Crystal & Space group & Theory & States at the Fermi level [per eV per atom] \\
\hline
V$_{2}$NiGa & Immm & r2SCAN & 0.67 \\